First-principles data

With r2SCAN+rVV10, we obtain for the cubic VN(100)/monoclinic Ni₅Ge₃(100) interface an interfacial work of separation of 2.33 J/m2, a minimum interfacial distance of 1.85 Å and a CPD of -1.14 eV.